DFT results

Ba4CdZn (Cmmm), -4.5% biaxial strain in the (001) plane, other dimensions held by optB86b-vdW => average DOS within approximately ±0.2 eV of the Fermi level 1.059 states/eV per atom
CdYSn2 (P4/mmm) by r2SCAN => average DOS within approximately ±0.2 eV of the Fermi level 0.406 states/eV per atom, Fermi velocity averaged over the Fermi surface 7.954 10⁵ m/s